DFT results

r2SCAN ΔSCF on r2SCAN+rVV10 geometries gives a Co atom (bonded to 7 C) of intact adsorbed CoCp(CO)2 on amorphous Al2O3 with 7.2 F per nm² (coverage 0.90 per nm²) (remark: not checked against measurements; one small patch, and a learned potential made the glass; the surface is metastable, as it has a lower form; a bond of the surface opens; less sure for a transition metal in a compound) a core-level Co 2p3/2 binding-energy shift (relative to Co bonded to 7 C in gaseous CoCp(CO)2) of 0.82 eV, an initial-state part of the Co 2p3/2 shift (relative to Co bonded to 7 C in gaseous CoCp(CO)2) of 1.63 eV and a final-state (screening) part of the Co 2p3/2 shift (relative to Co bonded to 7 C in gaseous CoCp(CO)2) of -0.81 eV. transition-state theory on optB88-vdW//r2SCAN+rVV10 gives HfCl4 adsorbed on a full inhibitor layer of pyridine (bound by pyridine → C5H4N* + ½ H2; 4.7 per nm²), less one molecule per cell, on bare Cu(111) (1.48 nm² cell, gas at 10 Pa) (remark: not checked against measurements; it binds more strongly between the inhibitors; rates may be too high at low temperature; with estimated vibrations) a log10 of the equilibrium fractional coverage by the intact molecule, ignoring reactions (250 °C) of -4.9. LDA gives a 5-layer stack of GaSe in AbbA BccB AbbA BccB AbbA stacking (sites lettered from the bottom, anions in capitals) (remark: not checked against measurements; the LDA lacks long-range dispersion) an interlayer binding energy (per interface) of 8.88 meV/Å². HSE06 on r2SCAN geometries gives an O atom (bonded to 4 In; 3.06 Å from the defect) at interstitial H (charge -1; as H on metal; nearest metals In at 1.8 Å, In at 1.8 Å, In at 3.2 Å, In at 3.3 Å and In at 3.5 Å) in a-InGaZnO (In:Ga:Zn = 10:1:1) (remark: such values missed their lab check; a learned potential made the glass; usually not the lowest form at this charge; includes a lasting rearrangement of the glass) a quadrupole coupling C_Q of ¹⁷O of -3.01 MHz. PBEsol gives the band of the bend of OH bonded to Ge (2 modes per cell) at the reacting site before the step O-H* + Hf(NMe2)4 → O-Hf(NMe2)3* + HNMe2 on 2×1-reconstructed (100) face of germanium with each row consisting of identically oriented OH–Ge–Ge–H dimers (1.3 nm² cell) (remark: not checked against measurements) an infrared intensity (per cell, field normal to the surface) of 68 km/mol. ωB97M-V//ωB97X-D3(BJ) gives e + OsBr4 → Br + OsBr3+ + 2e (dissociative ionization, gas phase) (remark: not checked against measurements; a ground state's spin is unsure) a thermochemical threshold energy at 0 K of 10.97 eV. r2SCAN+rVV10 predicts that a C atom (in C12H33N4Zr; bonded to 3 H and C; C-C 1.52 Å; one of 3 alike) of reacted Zr(NEtMe)4 (turned into C12H33N4Zr (with H from the slab, on O)) on (0001)-oriented crystalline SiO2 (α-quartz) with 9.7 geminal surface hydroxyls per nm² (coverage 0.70 per nm²) (remark: other products may be lower) has a bond length C-H of 1.09 Å and a height above the adsorbate-free surface's top heavy atom of 3.2 Å. HSE06 (relaxed in HSE06) gives O interstitial defect in a low-density amorphous InGaZnO4 network (4.75 g cm⁻³) (at a site where it rests at charge 0 as a peroxide ion, with O bonded to Ga at 1.91 Å, In at 2.21 Å, and O bonded to Zn at 2.06 Å, In at 2.22 Å) (remark: a learned potential made the glass; not checked against measurements, and a related check on crystals missed; one site in one model; a lower form of another sort isn't counted) an effective correlation energy U of -0.40 eV. r2SCAN-D4//ωB97X-D3(BJ) gives the gas-phase dissociative ionization e⁻ + Pt(CO)3 → Pt(CO)2 + CO⁺ + 2 e⁻ (remark: not checked against measurements) a thermochemical threshold energy at 0 K of 15.06 eV. PBEsol on HSE06 geometries gives a Sb-vacancy complex (Sb_Si–V_Si) in diamond cubic Si in Fd-3m, #227 (charge 0, spin 1/2, about Cs symmetry, nucleus: Si with 4 Si at 2.35 to 2.36 Å, 3.83 Å from the atom with the most spin, mean of 2 alike) (remark: the ground state is unsure; the isotropic part lacks core polarization) an isotropic ²⁹Si hyperfine coupling a of -23.1 MHz and an axial ²⁹Si hyperfine coupling b (A∥ = a + 2b) of -4.14 MHz. ωB97M-V//ωB97X-D3(BJ) gives gaseous SiH(NH2) (name: amidohydridosilicon) (remark: not checked against measurements) a vertical ionization energy of 8.84 eV and an adiabatic ionization energy of 8.48 eV. LDA predicts that wz-GaN with a cation-site Sc concentration of 8.33% ((0001) film at +3% biaxial strain, one quasi-random Ga44Sc4N48 cell, single domain) (remark: the same calculation in r2SCAN+rVV10 missed its lab check) has a piezoelectric constant d33,f of a clamped film (along its normal) of 5.30 pm/V. r2SCAN predicts that a pair made of P on the N site and a N self-interstitial (P_N–N_i) in wurtzite GaN (charge +1) (remark: such values missed their lab check, which had only other elements) has an initial-state Ga 2p binding-energy shift from the perfect crystal (one atom 3.3 Å from the defect's centre, the highest in value of 3 sorts there) of 0.47 eV, an initial-state Ga 2p binding-energy shift from the perfect crystal (one atom 3.4 Å from the defect's centre, the lower in value of 2 sorts there) of 0.39 eV, an initial-state Ga 2p binding-energy shift from the perfect crystal (one atom 3.4 Å from the defect's centre, the higher in value of 2 sorts there) of 0.61 eV, an initial-state Ga 2p binding-energy shift from the perfect crystal (one atom 3.5 Å from the defect's centre) of 0.57 eV and an initial-state Ga 2p binding-energy shift from the perfect crystal (one atom 5.0 Å from the defect's centre) of 0.71 eV. rev-vdW-DF2 gives AlMe2Cl adsorbed on Mo(110), with half a layer of O in threefold hollows (2×1) (coverage 0.89 per nm², reacted: split into AlCH3Cl (on Mo and O) and CH3 (on Mo), 1 Al-C bond opened) (remark: not checked against measurements; counts from the monomer, though the vapour can be largely dimers; other products may be lower) a reactive adsorption energy from the gas (negative if exothermic) of -2.41 eV. r2SCAN+rVV10 predicts that the (100) 180° DW in polar Pca21-phase HfO2 (with the tetragonal pattern kept and the polar layers shifted by half a cell, at -2% biaxial strain across the polar axis) (remark: not checked against measurements) has a wall energy of 604.1 mJ/m², a barrier for the whole wall to move one step (with oxygen staying in its cation tetrahedron) of 8.1 mJ/m², a change in polarization across the wall (with oxygen staying in its cation tetrahedron) of 120.4 μC/cm² and an expansion across the wall of 8 pm. LDA gives a 3-layer stack of BN in Ab Ca Ab stacking (sites lettered from the bottom, anions in capitals, doped by two symmetric gates, carriers at 300 K, atoms held fixed, steps are vacuum above minus below, each extrapolated to the plane midway between the outermost atoms) (remark: the same calculation in r2SCAN+rVV10 missed its lab check) an electrostatic potential step with 3×10¹³ holes per cm² of 0.0 mV, an electrostatic potential step with 1×10¹³ holes per cm² of 0.0 mV, an electrostatic potential step with 0.3×10¹³ holes per cm² of 0.0 mV and an electrostatic potential step with no carriers of 0.0 mV. rev-vdW-DF2 predicts that the dissociation of adsorbed NH3 into adsorbed NH2 and H on C2H5-precovered Ru(10-15) (5.9 C2H5 per nm²) (1.35 nm² cell) (remark: not checked against measurements; the layer rearranges into a lower form than its reference; the layer has a lower arrangement that the search missed; the search may have missed a lower arrangement of the layer) has a reaction energy (each species adsorbed separately) of -0.49 eV. rev-vdW-DF2//r2SCAN+rVV10 predicts that the reaction [C5H7O2]* + Ru(dmpd)2 → dmpd* + [C5H7O2]Ru(dmpd) (Ru(dmpd)2 = bis(2,4-dimethylpentadienyl)ruthenium) at a full inhibitor layer of acetylacetone (enol) (bound by Hacac + NH2* → C5H7O2* + NH3; 3.4 per nm²), less one molecule per cell, on amorphous Si3N4 with surface densities of 4.3 NH2 and 4.3 NH per nm² (1.16 nm² cell) (remark: not checked against measurements; from a constrained structure, not a true saddle; its edge-sharing tetrahedra may be unusually reactive; one patch of a glass that a learned potential made; the slab has a lower form) has a transition-state energy (relative to the separated reactants) of 6.35 eV and an activation barrier (from the adsorbed state) of 7.15 eV. RPBE//rev-vdW-DF2 predicts that the reaction Ta(NH2)Cl3* → Ta(NH)Cl3* + H* on N-terminated ε-TaN(10-11) (remark: the saddle is mainly another motion than the bond's breaking; further bonds break past the saddle) has an activation barrier from the adsorbed reactant of 0.97 eV. HSE06 ΔSCF on r2SCAN geometries predicts that an In atom (with a share of the trapped electrons; neighbours O at 2.05, 2.18, 2.23 and 2.25 Å; nearest metal In at 2.88 Å; 5.35 Å from the defect) at interstitial H (charge -1; as a hydroxyl; nearest metals Zn at 2.3 Å, Zn at 2.5 Å, In at 2.8 Å, In at 2.8 Å and Zn at 2.9 Å) in a-InGaZnO (In:Ga:Zn = 3:1:2) (remark: not checked against measurements; a learned potential made the glass; it may ionize in a larger cell; metals trap two of the electrons, and in HSE06 such forms are almost never as stable as charge +1; without the cell's charged background, about 0.2 eV higher per unit of positive charge) has a core-level In 3d binding-energy shift (relative to its element's mean in the defect-free film) of -0.85 eV. r2SCAN-D4//ωB97X-D3(BJ) gives the gas-phase dissociative ionization e⁻ + Sb(SiMe3) → Sb⁺ + SiMe3 + 2 e⁻ (remark: not checked against measurements; an atom's spin-orbit lowering may be too small) a thermochemical threshold energy at 0 K of 11.13 eV. r2SCAN gives F on O's site in amorphous In-Zn oxide (In:Zn = 1:5) (charge +1, as a fluoride ion, with F bonded to Zn at 2.02 Å, Zn at 2.02 Å, Zn at 2.26 Å, Zn at 2.27 Å) (remark: a learned potential made the glass) a highest harmonic wavenumber of the defect's atoms, with the host held of 360 cm-1 and a Bader charge of that F of -0.80 e. r2SCAN predicts that Ga on In's site in wurtzite InN in P63mc (neutral) has a displacement of Ga from the lattice site of 0.01 Å. r2SCAN+rVV10 predicts that an intralayer N interstitial in free-standing monolayer WSi2N4 (remark: the same atoms are lower as another defect; not checked against measurements) has a binding energy of the free neutral atom to the sheet (positive if bound) of -1.29 eV.